Computed values

At the r2SCAN level, ordered In0.75Al0.25P0.25Sb0.75 (Amm2, no. 38) (on the lattice of In3AlAsSb3) shows a wavenumber of the lowest-lying optical phonon at the Brillouin zone centre (negative if imaginary) of 39.10 cm^-1.
According to PET-MAD-S 1.6 (machine-learned potential), ordered Mg0.2Hg0.2Zn0.6Te (R3m, no. 160) has a Hill-averaged shear modulus GH of 18.42 GPa, a Young's modulus E in the Hill approximation of 48.21 GPa, a C11 of 69.91 GPa, a C12 of 28.29 GPa, a C13 of 25.32 GPa and a C33 of 80.93 GPa.
At the TASK level, zinc-blende aluminum phosphide (F-43m, no. 216) (-1% biaxial strain in the (110) plane) shows a theoretical minimum direct energy gap of 4.665 eV. As measured, unstrained AlP (zincblende, F-43m) has a smallest direct gap of 3.62 eV (298 K).
According to HSE12, AuAg2Pt (P4/mmm, no. 123) has a V/N of 16.8 Å3/atom.
According to PBEsol, Cd2MgS3 (P3m1, no. 156) (-1% biaxial strain in the (0001) plane) has a V/N of 23.7 Å3/atom.
According to r2SCAN, Cs2H2FCl3 (Fmm2, no. 42) (+2.4% uniaxial strain along [100], other dimensions held) has a strain energy Es of 0.914 meV atom⁻¹ and an axial stress under uniaxial loading (tensile positive) of 0.428 GPa.
At the r2SCAN+D3(BJ) level, K5H4F (R-3m) shows a V/N of 21.0 Å3/atom.
At the r2SCAN level, BiCaO2I (I4mm, no. 107) shows a theoretical energy band gap of 2.42 eV.
According to PBEsol, Zn6Ti2Sc (P6/mmm, no. 191) has a wavenumber of the lowest-lying optical phonon at the Brillouin zone centre (negative if imaginary) of 96.33 cm^-1.
At the LDA level, InNaS2 (R3m, no. 160) (remark: doubtful: it includes the strain energy of another functional's geometry) shows a ΔEf of -0.97 eV/atom.
At the sX-LDA level, GaB2As2Sb (P3m1, no. 156) shows a theoretical energy band gap of 0.70 eV.
According to PBEsol, Al5Ga2P7 (Imm2, no. 44) (remark: doubtful) has an electron band mass of 0.33 mₑ.